Computed values

| formula | symmetry | system | functional | remark | work function [eV] |
|---|---|---|---|---|---|
| Hf3TiS3Se5 | - | substitutional antimony impurity at the selenium site (site 1 of 5) in a sheet, 1 in 15 | TM | doubtful | 5.51 |
| Zr2VS4Te2 | - | freestanding sheet | r2SCAN meta-GGA | doubtful | 5.76 |
| V10Mo | C2/m, monoclinic | (001) face, 11.2 Å film | DFT (PBEsol) | - | 3.94 |
| CaMgP | I4/mmm, tetragonal | (100) face, 10.2 Å film | DFT (PBEsol) | - | 3.45 |
| Hf5ZrRu6 | Cmmm, orthorhombic | (010) face, 20.5 Å film | optB88-vdW | - | 4.68 |
| V4W5 | I4/mmm, tetragonal | (110) face, 13.0 Å film | vdW-DF | - | 4.46 |
| LaAlGe2 | Cmcm, orthorhombic | (001) face, 11.8 Å film | r2SCAN meta-GGA | - | 3.61 |
| Te2Se | P63mc, hexagonal | freestanding sheet, 4 layers | HISS+SOC | doubtful | 6.22 |
| Hf2RuAu6 | C2/m | (001) surface, 18.5 Å film | r²SCAN+SOC | - | 4.64 |
| PtAgBi2 | P-3m1 | (10-10) surface, 3.8 Å film | mBEEF | doubtful | 4.56 |
| Si2Te | - | freestanding sheet | r2SCAN meta-GGA | - | 4.17 |
| Hf6In5Sb | Cmmm | (010) surface, 6.6 Å film | AM05 | - | 3.71 |
| MgAg5Ga6 | C2/m, monoclinic | (010) face, 8.8 Å film | r²SCAN+D3(BJ)-ATM | - | 4.28 |
| Ta2NiS4 | P-3m1, trigonal | freestanding sheet, 1 layer | PBEsol+SOC | - | 5.68 |
| Ta2N | P-31m | (11-20) surface, 10.5 Å film | N12 | - | 3.51 |
| Hf2NiCu3Ga2 | P3m1, trigonal | (11-20) face, 8.2 Å film | HSE06 hybrid DFT | - | 4.53 |
| MnAuZn2 | I-4m2, tetragonal | (100) face, 4.0 Å film | r2SCAN meta-GGA | - | 4.10 |
| Ir2CoZn | - | (110) thin film, about 8 Å thick | N12 | - | 4.74 |
| MgCu3Zn2 | - | (10-10) film, about 11 Å thick, with Ag for the outermost Cu | HSE06 hybrid DFT | - | 4.10 |
| SrMgPtGa2 | Imm2, orthorhombic | (100) face, 6.5 Å film | rev-vdW-DF2 | - | 3.66 |
| FeCo4Ni2 | R3m, rhombohedral | (11-20) face, 3.7 Å film | DFT (PBEsol) | - | 4.50 |
| Au3Cu2 | C2/m, monoclinic | (001) face, 13.4 Å film | r2SCAN meta-GGA | - | 4.83 |
| LaNi9In2 | P4/mbm, tetragonal | (100) face, 4.1 Å film | r2SCAN meta-GGA | - | 4.61 |
| La2AlSi | P21/m, monoclinic | (100) face, 17.5 Å film | WC | - | 3.49 |
| Ta4Rh5In | P4/mmm, tetragonal | (101) face, 8.5 Å film | HSE06 hybrid DFT | - | 4.05 |
| Mn3Ru2CoAs3 | Amm2 | (010) surface, 22.0 Å film | DFT (PBEsol) | - | 4.35 |
| TaW4 | I4/m, tetragonal | (100) face, 17.8 Å film | DFT (PBEsol) | - | 4.45 |
| ZrS2 | - | V substituting for Zr in a sheet, 25% V | r2SCAN meta-GGA | - | 6.34 |
| SrAg5Se4 | Immm | (100) surface, 4.2 Å film | DFT (PBEsol) | - | 4.77 |
| LaCoNiP2 | I-4m2, tetragonal | (100) face, 7.6 Å film | BEEF-vdW | - | 4.05 |
| Hf2CN | P4/nmm, tetragonal | (100) face, 9.7 Å film | MS1 | - | 3.09 |
| WMoS3Se | - | substitutional antimony impurity at the selenium site in a sheet, 1 in 6 | DFT-LDA | doubtful | 5.57 |